First-principles data

Formula; System; Theory; Remark; Isotropic hyperfine coupling to arsenic-75 [MHz]; ⁷⁵As dipolar hyperfine coupling A_dip (A∥ = A_iso + 2A_dip) [MHz]
GaAs (gallium monoarsenide); W interstitial, charge +1, spin 1/2, about C3v symmetry, nucleus: As with 4 Ga at 2.37 to 2.46 Å, 5.11 Å from the atom with the most spin; DD-PBE0 on HSE06 geometries; the isotropic part lacks core polarization; 63.9; 14.1